First-principles data

At the GGA-PBEsol level, Hf-doped wurtzite AlN with Hf on 6.25% of cation sites and charge-compensating vacancies on 2.08% of cation sites (stress-free, one quasi-random Al44Hf3N48 cell, single domain) (remark: the same calculation in r2SCAN+rVV10 missed its lab check) shows a piezoelectric strain coefficient d$_{33}$ of 8.4 pm/V, a piezoelectric strain coefficient d$_{31}$ of -3.2 pm/V, a piezoelectric strain coefficient d$_{15}$ of -3.4 pm/V and an effective piezoelectric coefficient d33,f of a clamped film along c of 6.04 pm/V. At the r²SCAN+rVV10 level, wurtzite AlN with 8.33% Ti on the cation sublattice and 8.33% C on the anion sublattice (stress-free, one quasi-random Al44Ti4C4N44 cell, single domain) (remark: this method missed its lab check) shows a piezoelectric strain coefficient d$_{33}$ of 7.3 pm/V, a piezoelectric strain coefficient d$_{31}$ of -2.8 pm/V, a piezoelectric strain coefficient d$_{15}$ of -2.1 pm/V and an effective piezoelectric coefficient d33,f of a clamped film along c of 5.36 pm/V.